First-principles data

Co(0001) (clean surface), ordered monolayer of the alkyne C12H5F17 (R-C≡CH → RCC* + ½ H2, R = 1H,1H,2H,2H-perfluorodecyl), coverage 3.81 molecules nm⁻², 2 per surface cell | rev-vdW-DF2 (remark: this kind of calculation missed its lab check; such changes were mostly too negative) | change in work function on coating 0.76 eV
bare Rh(111), ordered monolayer of the carboxylic acid C12H24O3 (R-COOH → RCOO* + ½ H2, R = 11-hydroxyundecyl), 5.36 molecules per nm², 1 per cell | optB88-vdW on rev-vdW-DF2 geometries (remark: this kind of calculation missed its lab check; such changes were mostly too negative; noisy by about 0.05 eV) | change in work function on coating -2.04 eV
Al(111) (clean surface), ordered monolayer of the carboxylic acid C7H5F9O2 (R-COOH → RCOO* + ½ H2, R = 1H,1H,2H,2H-perfluorohexyl), coverage 3.63 molecules nm⁻², 1 per surface cell | optB88-vdW on rev-vdW-DF2 geometries (remark: this kind of calculation missed its lab check; such changes were mostly too negative; noisy by about 0.05 eV; a thicker slab binds a little more weakly) | change in work function on coating 0.34 eV
bare Ir(111), ordered monolayer of the sulfonic acid C18H38O3S (R-SO3H → RSO3* + ½ H2, R = octadecyl), 5.24 molecules per nm², 1 per cell | rev-vdW-DF2 (remark: this kind of calculation missed its lab check; such changes were mostly too negative) | change in work function on coating -3.49 eV
bare w-ZnO(10-10), ordered monolayer of the thiol C12H10S (R-SH → RS* + H*, R = biphenyl-4-yl, H* on a surface anion), coverage 2.98 molecules nm⁻², 1 per surface cell | optB88-vdW on rev-vdW-DF2 geometries (remark: this kind of calculation missed its lab check; such changes were mostly too negative) | change in work function on coating (the step in the vacuum level, with no band bending) -0.71 eV
bare (100) surface of ZrN, ordered monolayer of the carboxylic acid C13H26O2 (R-COOH → RCOO* + ½ H2, R = dodecyl), coverage 3.18 molecules nm⁻², 1 per surface cell | optB88-vdW on rev-vdW-DF2 geometries (remark: this kind of calculation missed its lab check; such changes were mostly too negative; noisy by about 0.05 eV) | change in work function on coating 0.14 eV
clean rutile GeO₂(110), ordered monolayer of the thiol C10H5F17S (R-SH → RS* + H*, R = 1H,1H,2H,2H-perfluorodecyl, H* on a surface anion), coverage 2.24 molecules nm⁻², 2 per surface cell | optB88-vdW on rev-vdW-DF2 geometries (remark: this kind of calculation missed its lab check; sensitive to the slab's thickness; such changes were mostly too negative) | change in work function on coating (the step in the vacuum level, with no band bending) -0.80 eV
bare (110) surface of NiAl, ordered monolayer of the amine C10H6F17N (R-NH2 → RNH2*, R = 1H,1H,2H,2H-perfluorodecyl), coverage 2.47 molecules nm⁻², 2 per surface cell | optB88-vdW on rev-vdW-DF2 geometries (remark: this kind of calculation missed its lab check; such changes were mostly too negative; noisy by about 0.05 eV) | change in work function on coating -1.15 eV
clean rutile SnO₂(110), ordered monolayer of the sulfonic acid C6H6O3S (R-SO3H → RSO3* + H*, R = phenyl, H* on a surface anion), coverage 3.11 molecules nm⁻², 2 per surface cell | optB88-vdW on rev-vdW-DF2 geometries (remark: this kind of calculation missed its lab check; sensitive to the slab's thickness; such changes were mostly too negative) | change in work function on coating (the step in the vacuum level, with no band bending) -1.61 eV
bare (111) surface of Cu₂O, ordered monolayer of the carboxylic acid C12H24O3 (R-COOH → RCOO* + H*, R = 11-hydroxyundecyl, H* on a surface anion), coverage 4.84 molecules nm⁻², 3 per surface cell | optB88-vdW on rev-vdW-DF2 geometries (remark: this kind of calculation missed its lab check; such changes were mostly too negative; a non-stoichiometric surface may be more stable; not every molecule is bonded to the surface; protons moved, so the layer isn't quite the equation's product; includes a rearrangement of the surface) | change in work function on coating (the step in the vacuum level, with no band bending) -1.91 eV
bare Ta(110), ordered monolayer of the phosphonic acid C11H23O3P (R-PO(OH)2 → RPO3H* + ½ H2, R = undec-10-enyl), 4.35 molecules per nm², 1 per cell | rev-vdW-DF2 (remark: this kind of calculation missed its lab check; such changes were mostly too negative) | change in work function on coating -2.22 eV
clean TiO₂ anatase (101), ordered monolayer of the phosphonic acid C11H23O3P (R-PO(OH)2 → RPO3H* + H*, R = undec-10-enyl, H* on a surface anion), coverage 5.17 molecules nm⁻², 2 per surface cell | BEEF-vdW on rev-vdW-DF2 geometries (remark: this kind of calculation missed its lab check; such changes were mostly too negative; protons moved, so the layer isn't quite the equation's product) | change in work function on coating (the step in the vacuum level, with no band bending) -1.12 eV
Ni(111) (clean surface), ordered monolayer of the thiol C11H25NS (R-SH → RS* + ½ H2, R = 11-aminoundecyl), coverage 3.85 molecules nm⁻², 1 per surface cell | rev-vdW-DF2 (remark: this kind of calculation missed its lab check; such changes were mostly too negative) | change in work function on coating -2.41 eV
Mo(110) (clean surface), ordered monolayer of the alcohol C8H18O (R-OH → RO* + ½ H2, R = octyl), coverage 4.77 molecules nm⁻², 1 per surface cell | rev-vdW-DF2 (remark: this kind of calculation missed its lab check; such changes were mostly too negative) | change in work function on coating -2.10 eV
Si(111), with one OH on each top Si atom, ordered monolayer of the aminosilane C16H37NSi (O-H* + R-SiMe2(NMe2) → O-SiMe2R* + HNMe2, R = dodecyl), coverage 2.61 molecules nm⁻², 1 per surface cell | optB88-vdW on rev-vdW-DF2 geometries (remark: this kind of calculation missed its lab check; such changes were mostly too negative) | change in work function on coating (the step in the vacuum level, with no band bending) -0.19 eV
bare (110) surface of RuAl, ordered monolayer of the thiol C11H25NS (R-SH → RS* + ½ H2, R = 11-aminoundecyl), coverage 3.19 molecules nm⁻², 2 per surface cell | BEEF-vdW on rev-vdW-DF2 geometries (remark: this kind of calculation missed its lab check; r2SCAN+rVV10's magnetism here may be an artefact; such changes were mostly too negative) | change in work function on coating -0.90 eV
(2×1) phase of H on Ge(100) with all dimers doubly occupied (one H per dimer atom), ordered monolayer of the alkene C14H12 (Ge-H* + R-CH=CH2 → Ge-CH2CH2R*, R = biphenyl-4-yl), coverage 3.13 molecules nm⁻², 2 per surface cell | r2SCAN+rVV10 on rev-vdW-DF2 geometries (remark: this kind of calculation missed its lab check; such changes were mostly too negative) | change in work function on coating (the step in the vacuum level, with no band bending) -0.54 eV
bare θ-TaN(0001), Ta termination, ordered monolayer of the carboxylic acid C11H5F17O2 (R-COOH → RCOO* + ½ H2, R = 1H,1H,2H,2H-perfluorodecyl), coverage 3.84 molecules nm⁻², 2 per surface cell | rev-vdW-DF2 (remark: this kind of calculation missed its lab check; such changes were mostly too negative; a carboxylate has bent over, and binds through its carbon too) | change in work function on coating -0.55 eV
Ti(0001) (clean surface), ordered monolayer of the amine C4H11N (R-NH2 → RNH2*, R = butyl), coverage 3.85 molecules nm⁻², 2 per surface cell | rev-vdW-DF2 (remark: this kind of calculation missed its lab check; r2SCAN+rVV10's magnetism here may be an artefact; such changes were mostly too negative; without spin, though the layer may be magnetic) | change in work function on coating -2.42 eV
4H-SiC(0001):OH, with a 1:1 ratio of OH to top-layer Si atoms, ordered monolayer of the silanetriol C6H3F5O3Si (O-H* + R-Si(OH)3 → O-Si(OH)2R* + H2O, R = pentafluorophenyl), coverage 4.07 molecules nm⁻², 2 per surface cell | r2SCAN+rVV10 on rev-vdW-DF2 geometries (remark: this kind of calculation missed its lab check; on the hexagonally stacked one of this polytype's two terraces; such changes were mostly too negative; the silanes aren't cross-linked; the uncoated slab has two close forms, which differ in work function) | change in work function on coating (the step in the vacuum level, with no band bending) 0.50 eV
bare monoclinic WO3(001), ordered monolayer of the phosphonic acid C6H6F9O3P (R-PO(OH)2 → RPO3H* + H*, R = 1H,1H,2H,2H-perfluorohexyl, H* on a surface anion), 1.84 molecules per nm², 1 per cell | rev-vdW-DF2 (remark: this kind of calculation missed its lab check; such changes were mostly too negative; protons moved, so the layer isn't quite the equation's product) | change in work function on coating (the step in the vacuum level, with no band bending) -0.48 eV
bare Ag(111), ordered monolayer of the phosphonic acid C10H6F17O3P (R-PO(OH)2 → RPO3* + H2, R = 1H,1H,2H,2H-perfluorodecyl), 2.32 molecules per nm², 1 per cell | BEEF-vdW on rev-vdW-DF2 geometries (remark: this kind of calculation missed its lab check; such changes were mostly too negative) | change in work function on coating 2.00 eV
bare (10-10) surface of GaN, ordered monolayer of the sulfonic acid C4H10O3S (R-SO3H → RSO3* + H*, R = butyl, H* on a surface anion), coverage 3.04 molecules nm⁻², 1 per surface cell | rev-vdW-DF2 (remark: this kind of calculation missed its lab check; such changes were mostly too negative) | change in work function on coating (the step in the vacuum level, with no band bending) -0.23 eV
bare (100) surface of MgO, ordered monolayer of the thiol C10H5F17S (R-SH → RS* + H*, R = 1H,1H,2H,2H-perfluorodecyl, H* on a surface anion), coverage 3.25 molecules nm⁻², 2 per surface cell | BEEF-vdW on rev-vdW-DF2 geometries (remark: this kind of calculation missed its lab check; such changes were mostly too negative; protons moved, so the layer isn't quite the equation's product) | change in work function on coating (the step in the vacuum level, with no band bending) 1.80 eV